{"compound": "cubic CeO2", "system": "Rh_Ce center", "method": "r2SCAN", "remark": "this charge state isn't settled", "Bader charge of the Rh atom in charge state +7 [e]": 1.93, "Bader charge of the Rh atom in charge state +6 [e]": 1.98}